{"formula": "alpha-Ge", "case": "Al at a substitutional site neighboring a Li interstitial, C_3v configuration in the 0 charge state, lattice constants fixed at measured values", "xc": "r2SCAN", "length of the Li–Al bond at the defect center in a supercell of 64 lattice sites with single-k-point sampling [angstrom]": 2.546, "average distance between the defect Al and its 4 neighbouring Ge atoms in a supercell of 64 lattice sites sampled at a single k-point [angstrom]": 2.462, "net integrated spin magnetization [Bohr magnetons]": 0}